Calculated properties

When the etch step (*O)2Si(OH)2 + H2O(g) + H2O(g) → (*O)Si(OH)3 + *OH + H2O(g) (H2O breaking the Si-O back bond, with a second H2O as the proton's relay; once the site has reacted with 1 H2O) on OH-functionalized amorphous SiO2 at 4.1 OH/nm² (Si site with initial Si-O bond lengths of 1.62, 1.63, 1.63 and 1.64 Å, cleavage of the 1.63 Å bond, 1.45 nm² surface cell) is calculated with transition-state theory on rev-vdW-DF2//r²SCAN+rVV10 (remark: r2SCAN+rVV10 missed its lab check on barriers; a higher saddle may lie on the way; one patch of a glass that a learned potential made; one site of one small amorphous model; the surface is metastable, as it has a lower form), the log10 of the rate constant of crossing the barrier in s⁻¹ (from the adsorbed state, 25 °C) is -7.9, the log10 of the rate constant of crossing the barrier in s⁻¹ (from the adsorbed state, 250 °C) is 0.0 and the log10 of the rate constant of crossing the barrier in s⁻¹ (from the adsorbed state, 600 °C) is 4.2.

We ran transition-state theory on r²SCAN+rVV10 on the reaction SiH2I2(g) → SiH2I* + I* (dissociative adsorption) at two neighbouring rebonded atoms at a step's foot (bare Si and bare Si) on Si(001)-(2×1):H surface with SB steps of the rebonded type, bare only at the reaction site (4.73 nm² supercell) (remark: this method missed its lab check on barriers) and found that its log10 of the rate constant of crossing the barrier in s⁻¹ (from the adsorbed state, 800 °C) is 11.9 and its log10 of the rate constant of crossing the barrier in s⁻¹ (from the adsorbed state, 1000 °C) is 12.0.

We ran transition-state theory on rev-vdW-DF2//r²SCAN+rVV10 on the reaction Br* + H* → HBr(g) (recombinative desorption) at two neighbouring top atoms (Si-Br and Ge-H) on otherwise hydrogen-terminated Si(111) surface (1.15 nm² supercell) (remark: r2SCAN+rVV10 missed its lab check on barriers; a state with two lone dangling bonds may have a lower, spin-polarized form; the products lie above the transition state; the saddle may be that of another motion) and found that its log10 of the rate constant of crossing the barrier in s⁻¹ (400 °C) is -3.7, its log10 of the rate constant of crossing the barrier in s⁻¹ (600 °C) is 0.4, its log10 of the rate constant of crossing the barrier in s⁻¹ (800 °C) is 3.0 and its log10 of the rate constant of crossing the barrier in s⁻¹ (1000 °C) is 4.7.